First-principles data

amorphous oxide with a metal composition of In:Ga:Zn = 4:1:1, In atom (bonded to 6 O; 3.70 Å from the defect) at interstitial H (charge +1; as a hydroxyl; nearest metals In at 2.4 Å, In at 2.6 Å, In at 2.7 Å, Ga at 2.8 Å and Ga at 2.8 Å) / HSE06 on r2SCAN geometries (remark: such values missed their lab check, which had only other elements; a learned potential made the glass; includes a lasting rearrangement of the glass) / quadrupole coupling C_Q of ¹¹⁵In -220 MHz
In-Zn-O in the amorphous phase (In:Zn at. ratio 5:1), In atom (with a share of the trapped electrons; neighbours O at 2.17, 2.24, 2.25 and 2.26 Å; nearest metal In at 2.86 Å; 1.8 Å from the defect) at an O vacancy with one H 2.1 Å away (charge -1; as H on metal; the missing O was bonded to 3 In; the metals nearest to the vacant site are In at 1.7 Å, In at 1.8 Å, In at 2.2 Å, In at 3.6 Å and In at 3.9 Å) / DFT (r2SCAN) (remark: such values missed their lab check, which had only other elements; a learned potential made the glass; the structure isn't a minimum in HSE06; metals trap two of the electrons, and in HSE06 such forms are almost never as stable as charge +1; the sign means little, as η is near 1) / quadrupole coupling C_Q of ¹¹⁵In 190 MHz / field-gradient asymmetry η 0.93
amorphous In-Ga oxide (In:Ga = 3:1), In atom (bonded to 6 O; 3.09 Å from the defect) at interstitial H (charge +1; as a hydroxyl; nearest metals Ga at 2.4 Å, In at 2.6 Å, In at 2.7 Å, In at 2.9 Å and In at 3.1 Å) / DFT (r2SCAN) (remark: such values missed their lab check, which had only other elements; a learned potential made the glass) / quadrupole coupling C_Q of ¹¹⁵In -164 MHz / field-gradient asymmetry η 0.64
amorphous In-Ga oxide (In:Ga = 1:1), In atom (neighbours O at 2.07, 2.08, 2.09 and 2.31 Å; H at 1.83 Å; nearest metal In at 3.28 Å; 1.83 Å from the defect) at an O vacancy holding one H (charge -1; as H on metal; the missing O was bonded to 3 In and 1 Ga; nearest metals Ga at 1.7 Å, In at 2.0 Å, In at 2.4 Å, In at 2.7 Å and In at 2.9 Å) / DFT (r2SCAN) (remark: such values missed their lab check, which had only other elements; a learned potential made the glass; the structure isn't a minimum in HSE06; it may ionize in a larger cell; metals trap two of the electrons, and in HSE06 such forms are almost never as stable as charge +1) / quadrupole coupling C_Q of ¹¹⁵In -192 MHz / field-gradient asymmetry η 0.87
In-Ga-O in the amorphous phase (In:Ga at. ratio 1:2), In atom (bonded to 5 O; 3.69 Å from the defect) at an O vacancy holding two H (charge +2; as one H on metal and a hydroxyl; the missing O was bonded to 3 Ga; nearest metals Ga at 2.0 Å, Ga at 2.1 Å, Ga at 2.3 Å, Ga at 2.8 Å and Ga at 3.1 Å) / DFT (r2SCAN) (remark: such values missed their lab check, which had only other elements; a learned potential made the glass) / quadrupole coupling C_Q of ¹¹⁵In 114 MHz / field-gradient asymmetry η 0.74
In-Zn-O in the amorphous phase (In:Zn at. ratio 2:1), In atom (bonded to 5 O and 1 H; to 6 O without the defect; 2.00 Å from the defect) at an O vacancy holding one H (charge -1; as H on metal; the missing O was bonded to 3 In; nearest metals In at 1.9 Å, In at 2.0 Å, In at 2.7 Å, Zn at 3.0 Å and Zn at 3.1 Å) / LAK on r2SCAN geometries (remark: such values missed their lab check, which had only other elements; a learned potential made the glass; it may ionize in a larger cell; metals trap two of the electrons, and in HSE06 such forms are almost never as stable as charge +1) / quadrupole coupling C_Q of ¹¹⁵In -224 MHz
non-crystalline In2O3, In atom (bonded to 6 O; 3.91 Å from the defect) at interstitial H (charge -1; as H on metal; nearest metals In at 2.0 Å, In at 2.1 Å, In at 2.4 Å, In at 2.8 Å and In at 3.3 Å) / HSE06 on r2SCAN geometries (remark: such values missed their lab check, which had only other elements; a learned potential made the glass; usually not the lowest form at this charge) / quadrupole coupling C_Q of ¹¹⁵In 201 MHz
reduced-density amorphous InGaZnO4 (ρ = 4.75 g cm⁻³), In atom (bonded to 4 O and 1 H; to 5 O without the defect; 2.26 Å from the defect) at an O vacancy holding one H (charge +1; as H on metal; the missing O was bonded to 2 In and 1 Ga; nearest metals Ga at 1.7 Å, In at 2.2 Å, In at 2.3 Å, Ga at 3.0 Å and Zn at 3.1 Å) / HSE06 on r2SCAN geometries (remark: such values missed their lab check, which had only other elements; a learned potential made the glass) / quadrupole coupling C_Q of ¹¹⁵In 314 MHz
amorphous oxide with a metal composition of In:Ga:Zn = 3:2:1, In atom (bonded to 5 O; 3.75 Å from the defect) at an O vacancy holding two H (charge +2; as one H on metal and a hydroxyl; the missing O was bonded to 3 In and 1 Ga; nearest metals In at 2.1 Å, In at 2.2 Å, Ga at 2.4 Å, In at 2.4 Å and Ga at 3.7 Å) / DFT (r2SCAN) (remark: such values missed their lab check, which had only other elements; a learned potential made the glass) / quadrupole coupling C_Q of ¹¹⁵In 231 MHz / field-gradient asymmetry η 0.76
amorphous oxide with a metal composition of In:Ga:Zn = 2:1:3, In atom (bonded to 6 O at 2.10 to 2.53 Å), defect-free, quenched sample 7 / r2SCAN with semicore states (remark: such values missed their lab check, which had only other elements; a learned potential made the glass) / quadrupole coupling C_Q of ¹¹⁵In 184 MHz
In-Zn-O in the amorphous phase (In:Zn at. ratio 1:5), In atom (bonded to 5 O at 2.02 to 2.26 Å), defect-free, quenched sample 6 / LAK on r2SCAN geometries (remark: such values missed their lab check, which had only other elements; a learned potential made the glass) / quadrupole coupling C_Q of ¹¹⁵In -284 MHz
In-Zn-O in the amorphous phase (In:Zn at. ratio 1:1), In atom (bonded to 4 O; to 6 O without the defect; 2.72 Å from the defect) at an O vacancy (charge +2; the missing O was bonded to 4 In; nearest metals In at 2.3 Å, In at 2.5 Å, In at 2.7 Å, In at 2.8 Å and Zn at 3.1 Å) / HSE06 on r2SCAN geometries (remark: such values missed their lab check, which had only other elements; a learned potential made the glass; includes a lasting rearrangement of the glass) / quadrupole coupling C_Q of ¹¹⁵In 303 MHz
In-Zn-O in the amorphous phase (In:Zn at. ratio 1:2), In atom (bonded to 4 O; to 5 O without the defect; 2.70 Å from the defect) at an O vacancy (charge 0; the missing O was bonded to 2 In and 2 Zn; nearest metals In at 1.8 Å, Zn at 1.8 Å, Zn at 2.5 Å, In at 2.7 Å and Zn at 3.1 Å) / DFT (r2SCAN) (remark: such values missed their lab check, which had only other elements; a learned potential made the glass) / quadrupole coupling C_Q of ¹¹⁵In -102 MHz / field-gradient asymmetry η 0.68
amorphous oxide with a metal composition of In:Ga:Zn = 1:4:1, In atom (bonded to 6 O; 3.26 Å from the defect) at interstitial H (charge -1; as H on metal; nearest metals Zn at 1.7 Å, Zn at 1.7 Å, Ga at 2.6 Å, Ga at 3.1 Å and In at 3.3 Å) / DFT (r2SCAN) (remark: such values missed their lab check, which had only other elements; a learned potential made the glass; usually not the lowest form at this charge) / quadrupole coupling C_Q of ¹¹⁵In -136 MHz / field-gradient asymmetry η 0.22
amorphous In-Ga-Zn oxide (In:Ga:Zn = 3:1:1), In atom (bonded to 6 O; 3.66 Å from the defect) at an O vacancy (charge 0; the missing O was bonded to 2 In and 1 Ga; nearest metals In at 1.4 Å, Ga at 1.8 Å, In at 2.9 Å, In at 3.3 Å and Zn at 3.5 Å) / DFT (r2SCAN) (remark: such values missed their lab check, which had only other elements; a learned potential made the glass; includes a lasting rearrangement of the glass) / quadrupole coupling C_Q of ¹¹⁵In -160 MHz / field-gradient asymmetry η 0.56
amorphous oxide with a metal composition of In:Ga:Zn = 2:1:2, In atom (with a share of the trapped electrons; neighbours O at 2.17, 2.20 and 2.42 Å; nearest metal Ga at 3.08 Å; 2.93 Å from the defect) at interstitial H (charge -1; as a hydroxyl; nearest metals In at 2.6 Å, In at 2.6 Å, Zn at 2.8 Å, In at 2.9 Å and Zn at 3.1 Å) / LAK on r2SCAN geometries (remark: such values missed their lab check, which had only other elements; a learned potential made the glass; it may ionize in a larger cell; metals trap two of the electrons, and in HSE06 such forms are almost never as stable as charge +1) / quadrupole coupling C_Q of ¹¹⁵In -305 MHz / field-gradient asymmetry η 0.66
amorphous oxide with a metal composition of In:Ga:Zn = 5:1:3, In atom (with a share of the trapped electrons; neighbours O at 2.11, 2.19, 2.20 and 2.22 Å; nearest metal In at 2.96 Å; 1.9 Å from the defect) at an O vacancy (charge 0; the missing O was bonded to 4 In; nearest metals In at 1.8 Å, In at 1.9 Å, In at 1.9 Å, In at 3.6 Å and In at 3.7 Å) / DFT (r2SCAN) (remark: such values missed their lab check, which had only other elements; a learned potential made the glass) / quadrupole coupling C_Q of ¹¹⁵In 247 MHz / field-gradient asymmetry η 0.72
amorphous oxide with a metal composition of In:Ga:Zn = 1:2:1, In atom (bonded to 6 O at 2.12 to 2.23 Å), defect-free, quenched sample 5 / LAK on r2SCAN geometries (remark: such values missed their lab check, which had only other elements; a learned potential made the glass) / quadrupole coupling C_Q of ¹¹⁵In 175 MHz
amorphous oxide with a metal composition of In:Ga:Zn = 2:1:1, In atom (with a share of the trapped electrons; neighbours O at 2.12, 2.12, 2.22 and 2.51 Å; nearest metal In at 2.89 Å; 4.39 Å from the defect) at interstitial H (charge -1; as a hydroxyl; nearest metals Zn at 2.6 Å, In at 2.7 Å, In at 3.0 Å, In at 3.1 Å and In at 3.1 Å) / HSE06 on r2SCAN geometries (remark: such values missed their lab check, which had only other elements; a learned potential made the glass; metals trap two of the electrons, and in HSE06 such forms are almost never as stable as charge +1; includes a lasting rearrangement of the glass) / quadrupole coupling C_Q of ¹¹⁵In -263 MHz / field-gradient asymmetry η 0.83
amorphous In-Ga oxide (In:Ga = 2:1), In atom (bonded to 4 O; 3.25 Å from the defect) at an O vacancy holding one H (charge -1; as H on metal; the missing O was bonded to 3 In and 1 Ga; nearest metals In at 1.9 Å, Ga at 2.1 Å, In at 2.1 Å, In at 2.6 Å and In at 3.3 Å) / LAK on r2SCAN geometries (remark: such values missed their lab check, which had only other elements; a learned potential made the glass; the structure isn't a minimum in HSE06; it may ionize in a larger cell; metals trap two of the electrons, and in HSE06 such forms are almost never as stable as charge +1) / quadrupole coupling C_Q of ¹¹⁵In 109 MHz
amorphous oxide with a metal composition of In:Ga:Zn = 10:1:1, In atom (bonded to 6 O; 3.37 Å from the defect) at an O vacancy holding two H (charge 0; as two H on metals; the missing O was bonded to 3 In and 1 Ga; nearest metals Ga at 1.8 Å, In at 2.3 Å, In at 2.4 Å, In at 2.5 Å and In at 3.6 Å) / HSE06 on r2SCAN geometries (remark: such values missed their lab check, which had only other elements; a learned potential made the glass; includes a lasting rearrangement of the glass) / quadrupole coupling C_Q of ¹¹⁵In -451 MHz
amorphous oxide with a metal composition of In:Ga:Zn = 3:1:2, In atom (bonded to 5 O; 3.26 Å from the defect) at an O vacancy holding one H (charge -1; as H on metal; the missing O was bonded to 1 In and 2 Zn; nearest metals Zn at 1.8 Å, Zn at 2.0 Å, In at 2.1 Å, In at 3.3 Å and Ga at 3.4 Å) / HSE06 on r2SCAN geometries (remark: such values missed their lab check, which had only other elements; a learned potential made the glass; it may ionize in a larger cell; metals trap two of the electrons, and in HSE06 such forms are almost never as stable as charge +1) / quadrupole coupling C_Q of ¹¹⁵In -189 MHz
In-Zn-O in the amorphous phase (In:Zn at. ratio 1:3), In atom (bonded to 6 O; 3.77 Å from the defect) at an O vacancy with one H 3.7 Å away (charge -1; as H on metal; the missing O was bonded to 4 Zn; the metals nearest to the vacant site are Zn at 1.3 Å, Zn at 1.7 Å, Zn at 1.7 Å, Zn at 2.8 Å and In at 3.3 Å) / LAK on r2SCAN geometries (remark: such values missed their lab check, which had only other elements; a learned potential made the glass; it may ionize in a larger cell; metals trap two of the electrons, and in HSE06 such forms are almost never as stable as charge +1; includes a lasting rearrangement of the glass) / quadrupole coupling C_Q of ¹¹⁵In -123 MHz
amorphous In-Ga-Zn oxide (In:Ga:Zn = 2:3:1), In atom (bonded to 6 O; 2.69 Å from the defect) at interstitial H (charge -1; as a hydroxyl; nearest metals Ga at 2.3 Å, In at 2.7 Å, In at 2.8 Å, In at 3.1 Å and Ga at 3.2 Å) / DFT (r2SCAN) (remark: such values missed their lab check, which had only other elements; a learned potential made the glass; it may ionize in a larger cell; metals trap two of the electrons, and in HSE06 such forms are almost never as stable as charge +1) / quadrupole coupling C_Q of ¹¹⁵In -187 MHz / field-gradient asymmetry η 0.32